First-principles data

Formula	Space group	Case	Functional	Lowest optical-branch frequency at the BZ center (negative for an imaginary mode) [cm^-1]
SnSiGe2	Pm, #6	+2% uniaxial strain along [010]	PBEsol	43.73